Computed values

Task: estimate the r2SCAN result for D022 HfGa₃.
Answer: phonon-limited resistivity at 300 K 12 μΩ cm

Q: What does HSE06 give for InGaSnO5 [P2/m]?
A: The electronic permittivity is 3.60, the refractive index is 1.90, the birefringence is 0.093, the reflectance below the gap is 0.096 and the electronic polarisability is 11.4 Å³ per formula unit.

Q: What does HSE06 + SOC give for holes in orthorhombic SrYCuTe₃ [Cmcm]?
A: The Seebeck coefficient at 600 K (doping 1e+18 per cm³) is 502 μV/K, the Seebeck coefficient at 600 K (doping 1e+19 per cm³) is 310 μV/K, the Seebeck coefficient at 600 K (doping 1e+20 per cm³) is 154 μV/K and the Seebeck coefficient at 600 K (doping 1e+21 per cm³) is 43 μV/K.

Q: What does HSE06 give for tetragonal Rb₃TlF₆ [I4/mmm]?
A: The electronic permittivity is 1.98, the refractive index is 1.41, the birefringence is 0.018, the reflectance below the gap is 0.029 and the electronic polarisability is 13.3 Å³ per formula unit.

Task: estimate the r2SCAN+rVV10 and r2SCAN result for Ni2In-type Rb₂S [P6₃/mmc].
Answer: electron Frohlich coupling 2.89, electron polaron binding 65 meV, electron polaron mass 0.54 m_e, hole Frohlich coupling 4.91, hole polaron binding 114 meV and mean longitudinal polar phonon 21 meV

Task: estimate the r2SCAN result for monoclinic Li₂SO₄·H₂O [P2₁].
Answer: electron Frohlich coupling 3.11, electron polaron binding 221 meV, electron polaron mass 1.2 m_e, hole Frohlich coupling 16.7 and mean longitudinal polar phonon 68 meV

Task: estimate the r2SCAN result for orthorhombic Ta₂Ni₃S₈ [Pbam] (evaluated at temperature T = 300 K).
Answer: lattice thermal conductivity 17 W/(m K), isotopically pure lattice thermal conductivity 17 W/(m K), lattice thermal conductivity in 100 nm grains 8.3 W/(m K), lattice thermal diffusivity 8.6 mm²/s, isochoric heat capacity 1.91 MJ/(m³ K) and heat capacity weighted anharmonic linewidth percent of frequency 0.63

Task: estimate the r2SCAN and HSE06 result for monoclinic Rb₂Na₂IrO₄ [P2₁/c].
Answer: electronic permittivity 3.34, ionic permittivity 4.89, refractive index 1.83, birefringence 0.137, reflectance below the gap 0.085 and electronic polarisability 15.9 Å³ per formula unit